| formula | space group | theory | remark | result |
|---|---|---|---|---|
| La2Pd3Ga4Al | P-4m2, #115 | r2SCAN | - | DOS at E_F 0.53 per eV per atom |
| Ba2ScMg3Sn4 | P-4m2, #115 | r2SCAN | - | intensity reflection coefficient at 450 nm 46 %; intensity reflection coefficient at 550 nm 47 %; intensity reflection coefficient at 633 nm 48 %; intensity reflection coefficient at 650 nm 46 % |
| BaSrAg | C2/m, #12 | r2SCAN | - | B_0 16 GPa |
| SrIrSn2 | P21/m | r2SCAN | - | wavelength of the dip in reflectivity 420 nm; R at the reflectance dip 36 % |
| PtP2Br8 | C2/m, #12 | r2SCAN+rVV10 | - | valence-band hole effective mass at an angle of 15° to a 3.2 m_e; hole effective mass at 15° from the normal to the ab plane 8.5 m_e; hole effective mass along the b axis 25 m_e |
| Ba3Ca4Sn4 | Immm, #71 | r2SCAN shifted to the HSE06 gap | - | calculated blueshift of the absorption onset from the bandgap 0.23 eV; direct-transition absorption onset at α = 10 × 10⁴ cm⁻¹ 1.39 eV; direct contribution to the absorption coefficient at 589 nm 56 per μm; maximum theoretical PV efficiency for a 0.5-micrometer-thick absorber (direct absorption only) 7.4 % |
| NaCa2AcO4 | I4/mmm | r2SCAN shifted to the HSE06 gap | - | ordinary refractive index at 589 nm 1.87; refractive index at 589 nm for light polarized along c 1.88 |
| ScZr2NiCu2Al3 | Amm2, #38 | r2SCAN | - | Sc 3d partial density of states at the Fermi level per eV per Sc atom 0.87; Zr 4d partial density of states at the Fermi level per eV per Zr atom 1.04; Ni 3d partial density of states at the Fermi level per eV per Ni atom 0.30; Cu 3d partial density of states at the Fermi level per eV per Cu atom 0.15; Al 3p partial density of states at the Fermi level per eV per Al atom 0.34 |
| NaZnVO4 | I-4, #82 | r2SCAN | - | volume 15 Å³/atom |
| Cr2Ni5Rh2 | C2/m, #12 | r2SCAN | - | B_0 199 GPa |
| TaMn2Pt8 | C2/m, #12 | r2SCAN | - | volume 15 Å³/atom |
| Ag2HgO4 | I41/a | r2SCAN | - | Ag–O nearest-neighbor distance 2.00 Å; Hg–O nearest-neighbor distance 2.46 Å |
| Zr2Ti3Sn4 | P2_1/c, #14 | r2SCAN | metallic, and in good metals electrons carry most of the heat | B/G 1.81; longitudinal sound velocity 5.24 km s⁻¹; transverse sound velocity 2.95 km s⁻¹; v_m 3.29 km s⁻¹; θ_Debye 357 K; minimum phonon thermal conductivity 0.82 W m-1 K-1 |
| CaIn2Bi2 | I4/mmm, #139 | r2SCAN+rVV10 | - | L* (CIELAB colour) 79; a* (CIELAB colour) 0.00; CIELAB b* -5; CIELAB chroma C* 5 |
| RbLi7Ge8 | P6_3mc, #186 | r2SCAN | - | electron occupation of the 4p subshell per rubidium atom 6.0; mean energy of the filled rubidium 4p states measured from the valence band edge -12.42 eV; electron occupation of the 4s subshell per germanium atom 1.5; mean energy of the filled germanium 4s states measured from the valence band edge -7.84 eV; electron occupation of the 4p subshell per germanium atom 3.1; mean energy of the filled germanium 4p states measured from the valence band edge -2.54 eV |
| CaAu2Sn | Fm-3m, #225 | r2SCAN | - | absorption cross section per unit volume of a small sphere in water from 400 to 700 nm 25 μm²/μm³; absorption cross section per unit volume of a small sphere in water from 700 to 1350 nm 2.0 μm²/μm³ |
| Ca2PtGa6 | P-3m1, #164 | r2SCAN | - | Pt–Ga nearest-neighbor distance 2.62 Å; Ca–Ga nearest-neighbor distance 3.11 Å |
| Sr4Rh2Zn3 | C2/m, #12 | r2SCAN | - | (ρλ)_max (worst transport axis) 34.2 ×10⁻¹⁶ Ω m² |
| C8H9NS | P21/c | r2SCAN+rVV10 shifted to the HSE06 gap | - | n(0) 1.83; high-frequency dielectric constant ε_∞ 3.35; refractive index n (λ = 589 nm) 1.89; optical anisotropy Δn in the long-wavelength limit 0.138; refractive-index anisotropy at 589 nm 0.154; Abbe value 21 |
| Ca8NiPd2 | Cm, #8 | r2SCAN | - | principal component of the electric field gradient at the nickel site 1.08 ×10²¹ V/m²; asymmetry parameter η of the Ni EFG tensor 0.72; Ni quadrupolar coupling constant C_Q (absolute value) 4.25 MHz; max. NQR freq. (Ni) 2.30 MHz; principal component of the electric field gradient at the palladium site -7.49 ×10²¹ V/m²; asymmetry parameter η of the Pd EFG tensor 0.39 |
| TlCdTeBr | P3m1, #156 | r2SCAN+rVV10 | - | average electron effective mass 0.22 m_e |
| Ba4GeBi4 | P42/nmc | r2SCAN+rVV10 | - | electronic density of states N(E_F) with SO coupling 0.18 per eV per atom |
| Ag3OsBr2Cl6 | C2/m, #12 | r2SCAN+rVV10 | - | absolute value of the spin moment μ_S at the Os site (SOC included) 1.19 μB |
| Tl2CeAg2Te4 | C2/m | r2SCAN+rVV10 shifted to the HSE06 gap | - | refractive index at 589 nm nearly normal to the ab plane 3.76; n_b(589 nm) 3.56; refractive index at 589 nm in a direction 5° from the a axis 3.55 |
| Mg6InGa3 | P21/m | r2SCAN | - | average QTAIM charge of Mg 1.37 e; average QTAIM charge of In -2.16 e; average QTAIM charge of Ga -2.01 e |
| Cs6HBr5 | C2/m, #12 | r2SCAN+rVV10 | - | Cs–H nearest-neighbor distance 3.35 Å; Cs–Br nearest-neighbor distance 3.55 Å |
| Ba2Pd2Al | C2/c, #15 | r2SCAN | - | Ba 5d partial density of states at the Fermi level per eV per Ba atom 0.26; Pd 4d partial density of states at the Fermi level per eV per Pd atom 0.11; Al 3p partial density of states at the Fermi level per eV per Al atom 0.38 |
| CuSbSe3 | Cmc2_1, #36 | r2SCAN+rVV10 | - | intensity reflection coefficient at 450 nm 31 %; intensity reflection coefficient at 550 nm 25 %; intensity reflection coefficient at 633 nm 36 %; intensity reflection coefficient at 650 nm 38 % |
| Ta2RhC | R-3m, #166 | r2SCAN | - | interband contribution to ε_2 at 3 eV 15; interband contribution to ε_2 at 5 eV 11 |
| LaY2In2 | P-1, #2 | r2SCAN | - | La 5d partial density of states at the Fermi level per eV per La atom 0.70; La 4f partial density of states at the Fermi level per eV per La atom 0.059; Y 4d partial density of states at the Fermi level per eV per Y atom 0.64; In 5s partial density of states at the Fermi level per eV per In atom 0.022; In 5p partial density of states at the Fermi level per eV per In atom 0.29 |
| In7IrVO8 | F-43m | HSE06 | - | calculated minimum direct band gap 1.85 eV; calculated band gap in the presence of spin-orbit coupling 1.78 eV |
| KAsH2 | Pmmn, #59 | r2SCAN+SOC | - | spin splitting of the valence band 0.00 meV; valence-band spin-splitting coefficient α 0.00 eV Å; spin splitting Δ_CB 0.00 meV; conduction-band spin-splitting constant α 0.00 eV Å |